DFT results

[r2SCAN] Pd2Ni2TiZr in Cmmm, no. 65, superlattice period 1 + 1: mean Pd–neighbor distance (10 nearest neighbors) = 2.730 angstrom